First-principles data

Calculations on MnFe<sub>2</sub>Sn<sub>3</sub> in Cmmm with r2SCAN yield an a-axis length of 5.331 Å, a b of 9.344 Å, a lattice parameter c of 4.524 Å, a mass density of 7.705 g/cm^3, a mean nearest-neighbour distance of 2.688 Å and a Sn–neighbour distance averaged over the 6 closest atoms of 2.721 Å.

With HSE06, we obtain for zinc indium selenide (ZnIn<sub>2</sub>Se<sub>4</sub>) in P-42m (-1% equibiaxial strain in (001)) an a-axis length of 5.750 Å, a lattice parameter c of 5.796 Å, a mass density of 5.294 g/cm^3, a mean nearest-neighbour distance of 2.519 Å, a shortest In–neighbor distance in the first coordination shell of 2.598 Å and a first-shell In bond distance (max.) of 2.598 Å. In experiments on unstrained ZnIn2Se4 (defect chalcopyrite, I-4), the density is 5.44 g/cm³.

With r2SCAN, we obtain for NaGeSb in P6<sub>3</sub>mc (+1% equibiaxial strain in (0001)) an a-axis length of 4.088 Å, a lattice parameter c of 11.69 Å, a mass density of 4.266 g/cm^3, a mean nearest-neighbour distance of 2.868 Å, a shortest Ge–neighbor distance in the first coordination shell of 2.718 Å and a first-shell Ge bond distance (max.) of 2.718 Å.

Calculations on Sn<sub>4</sub>Si<sub>3</sub>C in P3m1 (+1.5% equibiaxial strain in (0001)) with r2SCAN yield an a-axis length of 4.139 Å, a lattice parameter c of 13.47 Å, a mass density of 4.744 g/cm^3, a mean nearest-neighbour distance of 2.411 Å, a shortest C–neighbor distance in the first coordination shell of 2.219 Å and a first-shell C bond distance (max.) of 2.463 Å.

With r2SCAN, we obtain for In<sub>2</sub>GaAl<sub>3</sub>Sb<sub>6</sub> in P-4m2 an a-axis length of 4.450 Å, a lattice parameter c of 18.88 Å, a mass density of 4.934 g/cm^3 and a mean nearest-neighbour distance of 2.704 Å.

With r2SCAN, we obtain for In<sub>5</sub>P<sub>2</sub>As<sub>2</sub>Sb in Imm2 an a-axis length of 4.329 Å, a b of 21.67 Å, a lattice parameter c of 6.089 Å, a mass density of 5.276 g/cm^3 and a mean nearest-neighbour distance of 2.610 Å.

Calculations on Cd5SSe3Te in R3m (+2.4% uniaxial strain along [11-20]) with r2SCAN yield an a-axis length of 4.347 Å, a lattice parameter c of 53.17 Å, a mass density of 5.395 g/cm^3, a mean nearest-neighbour distance of 2.643 Å, a shortest S–neighbor distance in the first coordination shell of 2.539 Å and a first-shell S bond distance (max.) of 2.630 Å.

Calculations on Co4Ni in Immm with r2SCAN yield an a-axis length of 2.469 Å, a b of 3.504 Å, a lattice parameter c of 12.39 Å, a mass density of 9.126 g/cm^3, a mean nearest-neighbour distance of 2.467 Å and a shortest Ni–neighbor distance in the first coordination shell of 2.469 Å.

Calculations on InGa<sub>3</sub>NAs<sub>3</sub> in Pm (+3% equibiaxial strain in (010)) with r2SCAN yield an a-axis length of 5.588 Å, a b of 3.799 Å, a lattice parameter c of 8.112 Å, a mass density of 5.427 g/cm^3, a mean nearest-neighbour distance of 2.273 Å and a shortest As–neighbor distance in the first coordination shell of 2.430 Å.

With PBEsol, we obtain for Au<sub>2</sub>In in I4/mcm an a-axis length of 5.504 Å, a lattice parameter c of 8.070 Å, a mass density of 13.82 g/cm^3 and a mean nearest-neighbour distance of 2.782 Å.

With r2SCAN, we obtain for InGa<sub>2</sub>Al<sub>3</sub>As<sub>4</sub>Sb<sub>2</sub> in Cm an a-axis length of 15.50 Å, a b of 4.167 Å, a lattice parameter c of 9.956 Å, a mass density of 4.717 g/cm^3, a mean nearest-neighbour distance of 2.511 Å and a lattice angle β of the conventional cell of 105.9 deg.

With r2SCAN, we obtain for V<sub>2</sub>MoFe in Fm-3m an a-axis length of 5.903 Å, a mass density of 8.193 g/cm^3 and a mean nearest-neighbour distance of 2.556 Å.